First-principles data

## Ba5Sr4 intermetallic [I4/mmm], (100) face, 21.5-Å-thick slab
HSE06 results
work function: 2.38 eV

## Al2GeO5 [Cmcm]
MACE-MPA-0 (machine-learned potential) results
remark: without LO-TO splitting
highest zone-center phonon frequency: 876 cm⁻¹